First-principles data

According to PBEsol, tungsten digermanide (I4/mmm) has a density of states within about 0.4 eV of the Fermi energy of 0.272 states/eV per atom.
According to PBEsol, AuInPd<sub>2</sub> (P4/mmm) has a density of states within about 0.2 eV of the Fermi energy of 0.297 states/eV per atom, an elastic modulus C<sub>11</sub> of 161.8 GPa, an elastic modulus C<sub>12</sub> of 173.6 GPa, an elastic modulus C<sub>13</sub> of 145.3 GPa, an elastic modulus C<sub>33</sub> of 227.3 GPa and an elastic modulus C<sub>44</sub> of 65.82 GPa.
At the PET-OMAD-S (machine-learned potential) level, zinc silicon nitride (I-42d) (under biaxial strain of +1.2% in the (001) plane) shows an average volume per atom of 10.3 Å^3/atom.
At the r²SCAN level, HfZrN2 (P-3m1) shows a unit cell dimension a of 3.165 Å, a c of 10.91 Å, a mass per unit volume of 10.45 g/cm³ and a nearest-neighbor distance averaged over all atoms of 2.273 Å.
At the MS-B86bl level, CoPtRuW (Pmmm) (constrained to the WRuCoNi lattice) shows a net magnetization of 0.21 μB per atom.
According to rev-vdW-DF2, BCHf (P6<sub>3</sub>/mmc) has a calculated E<sub>gap</sub> of 0.00 eV.
At the HISS level, Ag<sub>3</sub>NaSe<sub>4</sub>Si (P-43m) (constrained to the NaAg<sub>3</sub>TiSe<sub>4</sub> lattice) shows a calculated E<sub>gap</sub> of 1.70 eV.
According to HSE06, Ru<sub>4</sub>Sc<sub>3</sub>V (P4/mmm) has an elastic modulus C<sub>33</sub> of 338.6 GPa, an elastic modulus C<sub>44</sub> of 72.82 GPa, a polycrystalline Poisson's ratio ν (Hill average) of 0.286, a polycrystalline P-wave velocity of 6.188 km/s, an aggregate shear-wave velocity V<sub>S</sub> of 3.389 km/s and a Debye temperature (elastic) of 452.5 K.
At the N12 level, As<sub>2</sub>B<sub>2</sub>GaN (P3m1) shows an average volume per atom of 12.9 Å^3/atom.
At the PBEsol level, FeOsRhGe (F-43m) shows a calculated E<sub>gap</sub> of 0.00 eV.
According to WC, BaSrCaWO6 (I-4) (remark: doubtful: it includes the strain energy of another functional's geometry) has a ΔE<sub>mix</sub> vs. I4/m Ba<sub>2</sub>CaWO<sub>6</sub> and I4/m Sr<sub>2</sub>CaWO<sub>6</sub> of 4.596 meV atom⁻¹.
According to r²SCAN, Mg<sub>4</sub>S<sub>2</sub>SeTe (P4mm) has an average volume per atom of 20.9 Å^3/atom.
At the MACE-MPA-0 (machine-learned potential) level, Zr4AuGaN2 (P-6m2) shows an elastic modulus C<sub>44</sub> of 65.13 GPa, a polycrystalline Poisson's ratio ν (Hill average) of 0.318, a polycrystalline P-wave velocity of 5.337 km/s, an aggregate shear-wave velocity V<sub>S</sub> of 2.760 km/s and a Debye temperature (elastic) of 361.9 K.
According to PET-OMAD-S (machine-learned potential), silver(I) arsenate (P-43n) (under biaxial strain of +3% in the (001) plane) has an E<sub>strained</sub> − E<sub>unstrained</sub> of 5.530 meV atom⁻¹ and a half-trace of the in-plane stress tensor (compression negative) of 1.988 GPa.
According to WC, Ir<sub>7</sub>Rh (Fm-3m) has a density of states within about 0.2 eV of the Fermi energy of 0.977 states/eV per atom.
According to r²SCAN, Au5Sn (R32) (at 15 GPa) has a ΔV/V of -8.481 %.
According to HSE06, B2 InPd (under biaxial strain of +2% in the (111) plane) has an average volume per atom of 17.9 Å^3/atom.
At the AM05 level, FeHfNiSi<sub>2</sub> (I-4m2) shows a lowest optical-branch frequency at the BZ center (negative for an imaginary mode) of 141.1 cm-1.
According to r²SCAN, In6N2P2SbAs (P1) (remark: without LO-TO splitting) has a highest phonon wavenumber at q = 0 (without LO–TO splitting) of 513 cm-1.
At the MACE-MPA-0 (machine-learned potential) level, Sc<sub>2</sub>SeSn (R-3m) shows a lowest optical-branch frequency at the BZ center (negative for an imaginary mode) of 109.7 cm-1.
At the EV93 level, CaCl<sub>4</sub>K<sub>2</sub> (C2/m) (under biaxial strain of +2% in the (010) plane) shows a calculated E<sub>gap</sub> of 5.72 eV.
At the HSE06 level, ordered Sr<sub>0.5</sub>Ca<sub>0.5</sub>O (P4/mmm) (at 4 gigapascals) shows a calculated E<sub>gap</sub> of 4.91 eV.
According to PET-MAD-S 1.6 (machine-learned potential), BiPd<sub>3</sub> (Pmmn) has an average volume per atom of 17.3 Å^3/atom.
According to vdW-DF-C09, In2AlNAs2 (P3m1) (remark: doubtful: it includes the strain energy of another functional's geometry) has a formation energy from the elements of -0.13 eV atom⁻¹.